crystal & space group & system & method & remark & result \\
\hline
TiMnRh2 & P4/mmm & - & HSE06 & - & magnetization M 1.28 μ_B/atom \\
Mn2RhSe4 & P1 & neutral hydrogen interstitial, 35-atom cell, from the pure elements & PET-OMat-S (machine-learned potential) & - & E_f 0.76 eV \\
SrBi2O4 & C2/m & arsenic at the oxygen position (site 3 of 4), 1 in 16 & r²SCAN+D3(BJ) & - & lattice parameter along the a axis 19.75 Å; cell length b 4.321 Å; lattice parameter c 6.366 Å; mean nearest-neighbor distance dNN of the dopant site 2.581 Å; change in average atomic volume 8.048 % \\
Ti7FeIn4N4 & C2/m & close pair & r2SCAN & doubtful & energy change ΔE on forming the pair from isolated defects 0.123 eV \\
(10-10)-oriented TaMo2N3 surface & P-31m & 4.3 Å film & r2SCAN & - & electron work function 3.93 eV \\
Sc6Sb2P & P-62m & - & r²SCAN+D3(BJ)-ATM & - & enthalpy of formation -1.02 eV atom⁻¹ \\
(100)-oriented Sr2SnSb2 surface & P4/mbm & 16.4 Å film & HSE06 & doubtful & mean density of states in a window of roughly ±0.2 eV centred on EF 0.217 states/eV per atom \\
B2 RhGa & Pm-3m & neutral Rh-on-Ga antisite, 32-atom cell & r2SCAN & - & mean density of states in a window of roughly ±0.4 eV centred on EF 0.395 states/eV per atom \\
(001)-oriented Ca2AgN surface & Cmcm & 9.8 Å film & SG4 & doubtful: it includes the strain energy of another functional's geometry & surface energy per unit area 0.66 J/m^2 \\
hafnium disulphide (HfS2) & R-3m & ultrathin sheet, 2 layers & rVV10 & - & electron affinity χ 5.34 eV \\
ScPd4Ga2Al & R-3m & (10-10) surface, 3.8 Å film & HSE12 & - & electron work function 3.87 eV \\
AgGaSeTe & I212121 & - & MS-B86bl & - & calculated largest spacing between adjacent energy levels near the Fermi level 0.518 eV; calculated energy gap between occupied and unoccupied states 0.518 eV \\
CaTaGe & P4/nmm & - & BEEF-vdW & - & mean density of states in a window of roughly ±0.4 eV centred on EF 0.594 states/eV per atom \\
K2CdSnS4 & I-42m & (001) surface, 6.7 Å film & PBEsol & - & electron affinity χ 5.61 eV \\
Mg2Co2Ge & C2/m & - & HSE06 & doubtful: this method may have relaxed the cell to another structure than the given one & mean density of states in a window of roughly ±0.4 eV centred on EF 0.273 states/eV per atom; spin polarization P close to the Fermi level -0.63 %; maximum local spin moment 1.683 μB \\
TaFeP & Pnma & - & r2SCAN & - & theoretical density 11.90 g cm⁻³; ⟨dNN⟩ 2.345 Å; lattice parameter along the a axis 6.086 Å; cell length b 3.569 Å; lattice parameter c 6.882 Å; mean Ta–neighbor distance (15 nearest neighbors) 2.803 Å \\
Ta2CN & P-6m2 & neutral nitrogen self-interstitial, 32-atom cell, from the pure elements & vdW-DF-C09 & doubtful: it includes the strain energy of another functional's geometry & E_f -1.16 eV \\
Cu2ZnSiS2Se2 & Fmm2 & B substituting for Si, 1 in 4 & optB86b-vdW & doubtful: it includes the strain energy of another functional's geometry & substitution energy E_sub 0.97 eV \\
Zr2Ti2CrN5 & I4/mmm & - & r2SCAN & - & average volume per atom 10.6 Å³/atom \\
Ti5Au2Al & I4/mmm & neutral aluminum antisite on the titanium site (next to 2 Al, 4 Au and 6 Ti), 32-atom cell & r2SCAN & - & mean density of states in a window of roughly ±0.4 eV centred on EF 0.934 states/eV per atom \\
Ba2Cu2O3 & - & (100)-oriented film, about 13 Å thick (on the ordered crystal's own axes), with Pb for the outermost Ba & PBEsol & - & calculated band gap 0.90 eV \\
CaMgAuAl & C2/m & - & MACE-MPA-0 (machine-learned potential) & - & enthalpy of formation -0.54 eV atom⁻¹ \\
Cs2Sr2AsBi & P4mm & germanium at the bismuth position, 1 in 4 & PBEsol & - & substitution energy E_sub 1.86 eV \\
MoCo2 & Cmcm & (001) surface, 4.1 Å film & WC & doubtful: it includes the strain energy of another functional's geometry & surface energy per unit area 2.98 J/m^2 \\